First-principles data

Task: estimate the HSE06 result for Pd2In3 (#164) (-1% [11-20] uniaxial strain).
Answer: lowest optical phonon at the zone centre (negative if imaginary) 88.68 cm⁻¹

Q: What does r2SCAN give for BeHg2Zn2S5 (R3m)?
A: The volume is 20.9 Å³ per atom.

Q: What does PBEsol give for MoAs (#187)?
A: The density of states within about 0.2 eV of the Fermi level is 0.450 states/eV per atom, the mean Fermi velocity is 5.526 10⁵ m/s, the Drude plasma energy (mean over directions) is 5.038 eV, the Drude plasma energy (in the basal plane) is 4.776 eV, the Drude plasma energy (along c) is 5.525 eV and the resistivity times mean free path, ρλ (mean over directions) is 12.25 10⁻¹⁶ Ω m².

Q: What does TM give for CaMgVI6 (#149)?
A: The net moment is 0.33 μB per atom.

Q: What does r2SCAN give for ordered InAs0.75Sb0.25 (#115)?
A: The lowest optical phonon at the zone centre (negative if imaginary) is 40.72 cm⁻¹, the mean lattice thermal conductivity at 300 K is 13.37 W/(m K), the lattice thermal conductivity across the c axis at 300 K is 14.33 W/(m K), the lattice thermal conductivity along the c axis at 300 K is 11.46 W/(m K) and the mean lattice thermal conductivity at 300 K with a single isotope of each element is 13.41 W/(m K).

Q: What does PET-MAD-S 1.6 (machine-learned potential) give for Ca2NH (P-3m1)?
A: The lowest optical phonon at the zone centre (negative if imaginary) is 181.0 cm⁻¹.

Task: estimate the HSE06 result for Na2MgZnB2N4 (#21) (remark: doubtful: it includes the strain energy of another functional's geometry).
Answer: energy of mixing from NaMgBN2 and NaZnBN2 in the I-4m2 structure 0.005 meV/atom

Q: What does rVV10 give for AlGaSnI6 (#146)?
A: The elastic constant C33 is 21.11 GPa, the elastic constant C44 is 5.49 GPa, the highest zone-centre vibration of the computed cell is 347.7 cm⁻¹, the energy of mixing from Ga2SnI6 and Al2SnI6 in the R3 structure is -13.87 meV/atom and the Poisson's ratio (Hill average) is 0.290.